First-principles data

When GaAs with 40% GaP, doped with 10^18 cm⁻³ Be and 10^18 cm⁻³ N, grown at 600 °C with anion share 0.7 is calculated with VASP (PBEsol) (remark: an upper limit), the log10 of the solubility per cm³ is 10.00.

When MgTe containing 8% ZnTe, grown at 720 °C at an anion share of 1 and doped with lithium (10^16.12 cm⁻³) and chlorine (10^16 cm⁻³) is calculated with VASP (PBEsol), the log10 of the solubility per cm³ is 20.80 and the supersaturation is -0.242 eV.

When GaSe doped to 10^18 cm⁻³ with cadmium and grown at 900 °C with the anion chemical potential a fraction 0.75 of the way from the anion-poor to the anion-rich limit is calculated with HSE06 defect and phase energies in mass action, the log10 of the solubility per cm³ is 17.79 and the supersaturation is 0.0841 eV.

We ran VASP (PBEsol with hybrid band edges) on InSe–GaSe alloy (20% GaSe) doped with Cd to 10^17.6 cm⁻³ and grown at 650 °C at anion share 0.72 and found that its log10 of the solubility per cm³ is 18.30 and its supersaturation is -0.232 eV.

When a crystal of CuInSe₂ grown at anion share 1, copper share 1 and a temperature of 650 °C, with zinc doping of 10^18 per cm³ is calculated with our DFT code (r2SCAN) (remark: a lower limit), the log10 of the solubility per cm³ is 21.50.

We ran our DFT code (r2SCAN) on a crystal of CuGaO₂ grown at anion share 0.65, copper share 1 and a temperature of 1100 °C, with magnesium doping of 10^20.65 per cm³ (remark: a lower limit) and found that its log10 of the solubility per cm³ is 21.50.

When a solid solution of 40 mol% BAs in BP, Mg-doped at a level of 10^17.65 cm⁻³, grown under hydrogen (10^−3 bar, 900 °C, anion share 0) and thermally annealed at 575 °C is calculated with VASP (PBEsol with hybrid band edges) (remark: an upper limit), the log10 of the solubility per cm³ is 10.00.

When ZnTe doped to 10^20 cm⁻³ with lithium and grown at 1000 °C with the anion chemical potential a fraction 0.98 of the way from the anion-poor to the anion-rich limit is calculated with HSE (33% exact exchange) defect and phase energies in mass action, the log10 of the solubility per cm³ is 20.47 and the supersaturation is -0.0872 eV.